Within HSE06 hybrid DFT, H2 I1 Na3(010) surface in Immm, No. 71 (9.4 Å film) is found to have a theoretical band gap of 4.6 eV.